r2SCAN + SOC predicts that ZrPdSn [F-43m] (remark: The undoped crystal's own electrons and holes change the coefficient by 10 μV/K or more up to 10¹⁹ per cm³ at 600 K and up to 10²⁰ at 900 K, and the second set's often at heavier doping and lower temperature too. Those values, of which some even have their sign reversed, hang on the gap, and on giving electrons and holes the same relaxation time. HSE06 gives these bands a gap of 0.63 eV) has an undoped Seebeck coefficient at 300 K in the density-of-states scattering model of -312 μV K⁻¹, an undoped Seebeck coefficient at 600 K in the density-of-states scattering model of -199 μV K⁻¹ and an undoped Seebeck coefficient at 900 K in the density-of-states scattering model of -150 μV K⁻¹.

r2SCAN + SOC predicts that Zn2TeS [P-4m2] has an undoped Seebeck coefficient at 600 K in the density-of-states scattering model of -902 μV K⁻¹ and an undoped Seebeck coefficient at 900 K in the density-of-states scattering model of -653 μV K⁻¹.

r2SCAN + SOC predicts that Ag2BeSnSe4 [I-4] (remark: The undoped crystal's own electrons and holes change the coefficient by 10 μV/K or more up to 10¹⁸ per cm³ at 900 K, and the second set's often at heavier doping and lower temperature too. Those values hang on the gap, and on giving electrons and holes the same relaxation time. r2SCAN usually makes a gap too narrow. HSE06 gives these bands a gap of 1.39 eV) has an undoped Seebeck coefficient at 600 K in the density-of-states scattering model of -694 μV K⁻¹ and an undoped Seebeck coefficient at 900 K in the density-of-states scattering model of -443 μV K⁻¹.

r2SCAN + SOC gives Ge₂S₃ [Pnma] (remark: The undoped crystal's own electrons and holes change the coefficient by 10 μV/K or more up to 10¹⁹ per cm³ at 600 K and up to 10¹⁹ at 900 K, and the second set's often at heavier doping and lower temperature too. Those values, of which some even have their sign reversed, hang on the gap, and on giving electrons and holes the same relaxation time. r2SCAN usually makes a gap too narrow. HSE06 gives these bands a gap of 0.99 eV) an undoped Seebeck coefficient at 300 K in the density-of-states scattering model of 435 μV K⁻¹, an undoped Seebeck coefficient at 600 K in the density-of-states scattering model of 144 μV K⁻¹ and an undoped Seebeck coefficient at 900 K in the density-of-states scattering model of 62 μV K⁻¹.

r2SCAN + SOC gives Ag3InAl2Se6 [I-4] (remark: The undoped crystal's own electrons and holes change the coefficient by 10 μV/K or more up to 10¹⁸ per cm³ at 900 K, and the second set's often at heavier doping and lower temperature too. Those values hang on the gap, and on giving electrons and holes the same relaxation time. r2SCAN usually makes a gap too narrow. HSE06 gives these bands a gap of 1.75 eV) an undoped Seebeck coefficient at 900 K in the density-of-states scattering model of -657 μV K⁻¹.

HSE06 + SOC predicts that Ag₂CdSnS₄ [I4̄2m] has an undoped Seebeck coefficient at 900 K in the density-of-states scattering model of -724 μV K⁻¹.

HSE06 + SOC predicts that ordered In₀.₅Al₀.₅S [C2/c] has an undoped Seebeck coefficient at 600 K in the density-of-states scattering model of -748 μV K⁻¹ and an undoped Seebeck coefficient at 900 K in the density-of-states scattering model of -504 μV K⁻¹.

r2SCAN + SOC gives Li₂BaSi [Pmmn] (remark: The undoped crystal's own electrons and holes change the coefficient by 10 μV/K or more up to 10²⁰ per cm³ at 300 K, up to 10²⁰ at 600 K and up to 10²⁰ at 900 K, and the second set's often at heavier doping and lower temperature too. Those values hang on the overlap, and on giving electrons and holes the same relaxation time. r2SCAN can close a real gap. HSE06 gives these bands no gap) an undoped Seebeck coefficient at 300 K in the density-of-states scattering model of -4 μV K⁻¹, an undoped Seebeck coefficient at 600 K in the density-of-states scattering model of -5 μV K⁻¹ and an undoped Seebeck coefficient at 900 K in the density-of-states scattering model of -2 μV K⁻¹.